- GeSi<sub>3</sub> [P-4m2], gadolinium incorporated on the silicon sublattice (GdSi), an ordered alloy, on the 2g site with 2 Si + 2 Ge neighbours at a mean 2.38 Å: DFT (r2SCAN) (remark: may be far off, from a poor partition) Bader charge of the Gd atom (defect charge +1) 1.46 e, Bader charge of the Gd atom (defect charge 0) 1.51 e, Bader charge of the Gd atom (defect charge -1) 1.55 e
- CH<sub>2</sub>CHCH<sub>2</sub>/θ-CuAl<sub>2</sub>(001) (Al-terminated): optB88-vdW//rev-vdW-DF2 (remark: the same calculation in rev-vdW-DF2 missed its lab check) formation energy (against CH4(g) and H2(g)) 1.95 eV
- model SiOCH: methylated a-SiO<sub>2</sub>, 2.8 Si-CH<sub>3</sub> nm⁻², 1.4 OH nm⁻², pyridine adsorbed, 1.45 nm² cell: r2SCAN+rVV10 (remark: one patch of a glass that a learned potential made; the slab may have a lower form) shortest distance from the molecule's N to the surface's H 1.63 Å, net Bader charge of the adsorbed molecule 0.08 e
- heavily doped SiGe (F-43m) with 1.56% substitution of Ge by Ga ([Ga] = 3.7×10²⁰ cm⁻³), ordered alloy, periodic array of neutral dopants, at the undoped r2SCAN lattice, no spin-orbit coupling: LAK on r2SCAN geometries (remark: not checked against measurements) number of free holes per dopant 1
- amorphous In-Ga-Zn oxide (In:Ga:Zn = 5:1:6), O atom (of a hydroxyl; neighbours Zn at 2.09 Å (which has 5 O), In at 2.13 Å (6 O); H at 0.978 Å; 0.98 Å from the defect) at interstitial H (charge -1; as a hydroxyl; nearest metals In at 2.5 Å, In at 2.6 Å, Zn at 2.6 Å, Zn at 2.7 Å and In at 2.9 Å): DFT (r2SCAN) (remark: such values missed their lab check; a learned potential made the glass; it may ionize in a larger cell; metals trap two of the electrons, and in HSE06 such forms are almost never as stable as charge +1; includes a lasting rearrangement of the glass) quadrupole coupling C_Q of ¹⁷O 6.07 MHz, field-gradient asymmetry η 0.58
- gas-phase reaction Sr(OMe)2 → Sr(OMe) + OMe: CCSD(T)//PBE0-D3(BJ) (remark: not checked against measurements) bond dissociation enthalpy at 298 K 381.4 kJ/mol
- gaseous MoOF, name: fluorooxomolybdenum: B2GP-PLYP-D3(BJ)//ωB97X-D3(BJ) (remark: the doublet is spin-contaminated, so the true gap may differ much) electronic energy of the doublet relative to the quartet 0.50 eV
- dissociative electron capture by gaseous CH<sub>2</sub>FCN to give CH<sub>2</sub>CN + F⁻, parent molecule: fluoroacetonitrile: CCSD(T)//ωB97X-D3(BJ) (remark: not checked against measurements) thermochemical threshold energy at 0 K 0.85 eV
- clean TiN (100) facet, bis(cyclopentadienyl)ruthenium adsorbed on a full inhibitor layer of aniline (bound by aniline → C6H6N* + ½ H2; 4.5 per nm²), less one molecule per cell,, 1.78 nm² cell, gas at 10 Pa: transition-state theory on rev-vdW-DF2//r2SCAN+rVV10 (remark: not checked against measurements; with estimated vibrations) log10 of the equilibrium fractional coverage by the intact molecule, ignoring reactions (250 °C) -2.2
- molybdenum disilicide [I4/mmm], C11b structure, in tension along [100], other stresses relaxed: DFT (PBEsol) (remark: not checked against measurements; in r2SCAN an instability sets in before the peak) engineering tensile strain at the peak stress 15 %
- amorphous mixed oxide of indium, gallium and zinc in the atomic proportions 2:2:1, O atom (bonded to 1 In, 1 Ga and 1 Zn at 1.79 to 2.05 Å), defect-free, quenched sample 2: LAK on r2SCAN geometries (remark: such values missed their lab check; a learned potential made the glass) quadrupole coupling C_Q of ¹⁷O 5.14 MHz
- bare RuAl(110), surface Ru atom (bonded to H, 6 Al and 4 Ru, and to S of the adsorbate; 0.2 Å above the adsorbate-free surface's top heavy atom) beside reacted MeSH (split into CH3S (on Ru) and H (on Ru)), coverage 1.00 per nm²: r2SCAN on r2SCAN+rVV10 geometries (remark: other products may be lower) Bader charge of Ru (ground state) -1.27 e, Bader charge of Ru (with the core hole, counting its charge) -1.21 e